Computed values

We ran r2SCAN on Cl_i in Pt (platinum) (Fm-3m) (most favorable position, Cl 4-fold coordinated by Pt) (remark: run without spin, though r2SCAN would give the crystal moments) and found that its vibrational energy ħω of Cl in the fixed host (lowest of three modes) is 50 meV, its vibrational energy ħω of Cl in the fixed host (middle of three modes) is 50 meV and its vibrational energy ħω of Cl in the fixed host (highest of three modes) is 50 meV.
We ran r2SCAN on Co_Ga in wurtzite gallium nitride (total spin moment of 5 μB in the +1 charge state and 4 μB in the 0 charge state) (remark: such barriers missed their lab check, and real ones can be far lower) and found that its classical capture barrier from the configuration-coordinate curves (electron capture at charge +1) is 2.25 eV, its classical capture barrier from the configuration-coordinate curves (hole capture at charge 0) is 0.03 eV and its Marcus capture barrier (hole capture at charge 0) is 0.03 eV.
We ran B2GP-PLYP-D3(BJ)//ωB97X-D3(BJ) on gaseous Mo(CO) (name: carbonylmolybdenum) (remark: not checked against measurements; a ground state's spin is unsure) and found that its adiabatic electron affinity is 0.78 eV and its anion vertical detachment energy is 0.79 eV.
When gaseous CH2CHO (name: vinoxy radical) is calculated with ωB97X-D3(BJ), the shortest C-H bond length is 1.084 Å, the longest C-H bond length is 1.105 Å, the C-C distance is 1.426 Å and the C-O bond length is 1.229 Å.
We ran r²SCAN+rVV10 with PBEsol's Born charges and ε∞ on rutile-structured TiO2 with 2 yttrium substituted for titanium and 1 missing oxygen atom per 8 formula units (T = 0 K, single domain, strain fixed at the zero-stress geometry, most favorable configuration found, SG Imm2, ideal rutile cell axes, a ≤ b) (remark: this method missed its lab check; undoped rutile TiO2 comes out much too soft) and found that its permittivity between fields of ±1 MV/cm (along c) is 44.4, its polarization induced by 1 MV/cm (along c) is 3.84 μC/cm² and its energy density stored at 1 MV/cm (along c) is 1.92 J/cm³.
We ran B3LYP-D4/C-PCM on the second transition state in the aqueous cleavage of the Si-O bond of Si(OH)2-O in the ring Si(OH)2O(Si(OH)2O) (a cluster model of strained SiO2) by OH⁻ (3 further explicit waters, etchant at 1 mol/L, associative path; at this point: Si-O breaks) and found that its Si-O distance (bond to the leaving group) is 2.135 Å and its magnitude of the imaginary frequency is 156 cm-1.
We ran ωB97M-V/SMD//B3LYP-D4 with 12 explicit outer waters on [Fe(C2HO4)(H2O)5]2+ in water (octahedral, sextet, ligand bound by 1 carboxyl O, protonated at carboxyl O; ligand, in any protonation state: oxalate) and found that its total intrinsic atomic orbital charge on the outer waters is 0.89 e.
When HfCl4 adsorbed on a full inhibitor layer of butanal (bound by butanal → C4H8O*; 0.9 per nm²) on amorphous Si3N4 with surface densities of 4.3 NH2 and 4.3 NH per nm² (in-plane cell area 1.16 nm², pressure of the gas 10 Pa) is calculated with transition-state theory on HSE06-D3(BJ)//r²SCAN+rVV10 (remark: not checked against measurements; one patch of a glass that a learned potential made; the slab has a lower form; with estimated vibrations), the log10 of the equilibrium fractional coverage by the intact molecule, ignoring reactions (250 °C) is 0.0.
We ran r²SCAN+rVV10 on Gd-doped polar orthorhombic Hf0.5Zr0.5O2 (Pca2₁) with Gd on 6.25% of cation sites and charge-compensating vacancies on 1.56% of O sites (ε_xx = ε_yy = +3% referred to the polar phase's (001) plane, this phase's own lowest-energy orientation, one SQS realization, Hf15Zr15Gd2O63) (remark: not checked against measurements) and found that its energy relative to the polar Pca21 film is -24.7 meV per formula unit.
We ran PBEsol on the (5 4 -1) surface of RuAl (Pm-3m) (unreconstructed, vicinal to (110)) (remark: not checked against measurements) and found that its work function is 4.74 eV.
When an extra O atom in amorphous Ta75Si25 (mean over cells, no tunneling) is calculated with RPBE + harmonic transition-state theory on rescaled r²SCAN geometries and vibrations (remark: not checked against measurements; the glass itself settled at a site, which makes this unsure; for H in metallic glasses such barriers are mostly above the measured ones; a learned potential made the glass; may be off by several orders of magnitude), the log10 of the diffusivity in m²/s (25 °C) is -37.1, the log10 of the diffusivity in m²/s (100 °C) is -31.0 and the log10 of the diffusivity in m²/s (400 °C) is -20.1.
We ran ωB97M-V/C-PCM//B3LYP-D4 on the aqueous cleavage of the Si-H bond of SiH-H on an edge of a ten-atom cage cut from silicon and capped with H, as on a (100) face (a cluster model of silicon) by OH⁻ (1 M etchant, 3 more waters treated explicitly, associative channel) (remark: this method missed its lab check; in ωB97M-V/SMD it lies below a neighboring minimum, so is no barrier from that side) and found that its Gibbs energy of the third transition state relative to the separated reactants (H transfer, 25 °C) is 49.0 kJ/mol.
When ZB AlN containing 12.5% zinc and 12.5% titanium (cation basis) (zero stress, one Al36Zn6Ti6N48 special quasirandom structure (SQS)) is calculated with HSE06 on r²SCAN+rVV10 geometries (remark: not checked against measurements), the highest filled level relative to the wurtzite phase's (aligned at the anions) is -0.27 eV and the lowest empty level relative to the wurtzite phase's (aligned at the anions) is 0.17 eV.
When C on Si's site next to interstitial K in α-quartz SiO2 (P3221) (charge +1, C1 symmetry, local vibrational mode: the highest of 4) is calculated with r2SCAN (remark: its lab check passed, but had no case like this; may depend on the cell's size and k-points; may lie within the host's longitudinal optical band), the harmonic wavenumber is 1256 cm-1 and the harmonic wavenumber (¹³C in place of ¹²C at the defect's C) is 1242 cm-1.
We ran LDA on Al-doped anatase TiO2 with 1 Al on the Ti sublattice and 1 Li at interstitial sites per 8 f.u. (energetically preferred among sampled configurations, mechanically free) (remark: the same calculation in r2SCAN+rVV10 missed its lab check; these methods wrongly put other TiO2 phases below rutile) and found that its energy relative to the rutile phase is -77.1 meV per formula unit.
When the surface reaction AlH2_ads → AlH_ads + H_ads on IrAl(110), Al/Ir termination is calculated with harmonic transition-state theory on rev-vdW-DF2 (remark: this method missed its lab check on barriers; a bond is so stretched that an adsorbate may be little more than its pieces), the log10 of the forward rate constant in s⁻¹ (200 °C) is 11.9, the log10 of the forward rate constant in s⁻¹ (300 °C) is 12.2 and the log10 of the forward rate constant in s⁻¹ (400 °C) is 12.3.
We ran r2SCAN on an O atom (bonded to 3 In and 1 Zn at 2.08 to 2.37 Å) in amorphous InGaZnO4 of low density (5.24 g/cm³) (defect-free, quenched sample 5) (remark: such values missed their lab check; a learned potential made the glass) and found that its quadrupole coupling C_Q of ¹⁷O is 4.02 MHz and its field-gradient asymmetry η is 0.49.
We ran rev-vdW-DF2 on the reaction Al(C2H5)(Cp)* → Al(C2H5)* + (Cp)* on Al/Ni-terminated NiAl(110) (remark: this method puts whole depositions too far uphill) and found that its reaction energy (each species adsorbed separately) is -0.12 eV.
When the gas-phase reaction RuO4 + Si(OH)(OSiH3)3 → RuO3(OSi(OSiH3)3)(OH) (second reactant: a molecular model of a lone silanol; surface modeled: silica) is calculated with ωB97X-D3(BJ), the activation entropy at 298 K and 1 bar (from separated reactants, singlet path) is -170.6 J/(mol K) and the zero-point contribution to the activation enthalpy (from separated reactants, singlet path) is -5.2 kJ/mol.
When Ga-site-doped GaAs (F-43m) with 6.9×10²⁰ Ge atoms per cm³ (3.12% of that sublattice) (neutral dopants arranged periodically, fixed undoped r2SCAN cell, without spin-orbit interaction) is calculated with LAK on r²SCAN geometries (remark: the same calculation in HSE06 missed its lab check; the sampled k-points may miss some valleys), the rise of the absorption edge (undoped host with as many electrons in jellium) is 0.636 eV, the optical effective mass (undoped host with as many electrons in jellium) is 0.211 m_e and the unscreened plasma energy (undoped host with as many electrons in jellium) is 2.12 eV.
When the gas-phase reaction WF4(OH)2 → WF4(OH) + OH is calculated with a collision-limit estimate on PBE0-D3(BJ) (remark: not checked against measurements), the log10 of an upper bound on the high-pressure rate constant in s⁻¹ (200 °C) is -22.0, the log10 of an upper bound on the high-pressure rate constant in s⁻¹ (300 °C) is -15.0 and the log10 of an upper bound on the high-pressure rate constant in s⁻¹ (400 °C) is -10.2.
We ran r2SCAN on an O atom (bonded to 3 In and 1 Zn; 3.05 Å from the defect) at an O vacancy (charge +2; the missing O was bonded to 2 In and 1 Zn; nearest metals In at 2.0 Å, In at 2.1 Å, Zn at 2.8 Å, Zn at 3.3 Å and Zn at 3.5 Å) in amorphous ternary oxide containing indium and zinc in a mole ratio of 1 to 1 (remark: such values missed their lab check; a learned potential made the glass; the sign means little, as η is near 1) and found that its quadrupole coupling C_Q of ¹⁷O is -2.28 MHz and its field-gradient asymmetry η is 0.94.
We ran r²SCAN with HSE06 band edges on interstitial Li in HfZrO4 (P-1) (an ordered alloy, with the pure elements as reservoirs) (remark: a lower state may be missing; not checked against measurements) and found that its formation energy with Fermi level in mid gap is -1.17 eV and its most stable charge with Fermi level in mid gap is 1 e.
We ran PBEsol on wurtzite-type AlN with indium substituted on 8.33% and lanthanum on 8.33% of the cation sites (zero stress, one Al40In4La4N48 special quasirandom structure (SQS)) (remark: the same calculation in HSE06 missed its lab check) and found that its computed band gap (counting any defect levels) is 2.14 eV.
We ran ωB97M-V//r²SCAN+rVV10 on the reaction [C2H3O2]* + MoO2Br2 → Br* + [C2H3O2]MoO2Br* at a full inhibitor layer of acetic acid (bound by AcOH + OH* → C2H3O2* + H2O; 5.4 per nm²) on amorphous Al2O3 film surface with an areal OH density of 7.2/nm² (slab cell with a surface area of 1.11 nm²) (remark: not checked against measurements; a chelated product may be lower; includes a rearrangement of the surface; one patch of a glass that a learned potential made; other bonds change too; the reference layer relaxed to a lower form; the slab has a lower form) and found that its reaction energy (from the separated reactants to the adsorbed products) is 0.24 eV.
When Al adatom on fcc Ir(111), one per surface cell (surface area per cell: 102 Å²) is calculated with LAK + Boltzmann transport (remark: the same calculation in r2SCAN missed its lab check), the diffuseness 1 - p of electron scattering (share of drift momentum lost, 0 if specular) is 0.670, the added resistivity times thickness per surface of a thick film is 3.96 μΩ cm nm, the diffuse-scattering cross-section per defect is 19.6 Å² and the rise in resistivity times thickness over the clean surface's, scaled to one defect per nm² is 1.16 μΩ cm nm.
We ran ωB97M-V/SMD//B3LYP-D4 on H3O⁺-assisted cleavage of the Si–O bond by HF in water for the Si(OSiH3)F2-OSiH3 cluster model of SiO2 (reactants plus 3 explicit H2O, preformed etchant complex conc. 1 M, associative mechanism) (remark: this method missed its lab check) and found that its Gibbs energy of the product complex relative to the separated reactants (25 °C) is 32.4 kJ/mol.
When the gas-phase ion-pair formation e⁻ + SiHClBr2 → SiHClBr⁺ + Br⁻ + e⁻ is calculated with B2GP-PLYP-D3(BJ)//ωB97X-D3(BJ) (remark: not checked against measurements), the thermochemical threshold energy at 0 K is 8.31 eV.
When interstitial Cl in amorphous In-Ga oxide (In:Ga = 1:2) (at a site where it rests at charge -1 as a chloride ion, with Cl bonded to Ga at 2.38 Å, In at 2.55 Å, In at 2.75 Å, Fermi level at the conduction band minimum, against ½Cl2) is calculated with HISS (remark: a learned potential made the glass; not checked against measurements; one site in one model; includes a lasting rearrangement of the glass), the formation energy (charge -1) is -0.93 eV.
We ran r²SCAN+rVV10 on the reaction Al* + 3 F* + 3 Si(CH3)3(OCH3)(g) → Al vacancy + Al(OCH3)3(g) + 3 SiF(CH3)3(g) at a top Al atom (originally bonded to 4 F and 2 O) on amorphous-state AlOF (rebuilt surface structure, A_cell = 1.39 nm²) (remark: this method missed its lab check on which materials etch; one site of one small amorphous model) and found that its overall reaction energy per atom removed is 5.51 eV.
We ran PBE0-D3(BJ) on gaseous [BCl2Br]2 and found that its B-Cl distance (centre to ligand) is 1.733 Å, its B-Br distance (centre to ligand) is 1.902 Å, its intrinsic atomic orbital charge on the central B is 0.07 e, its Bader charge on the central B is 1.94 e and its distance between the two central atoms is 3.959 Å.
We ran LAK on ScNiP (Pnma) (r2SCAN structure, axes b < a < c) (remark: its Fermi surface is small, so slight doping could change this greatly) and found that its mean Fermi velocity is 3.22 ×10⁵ m/s.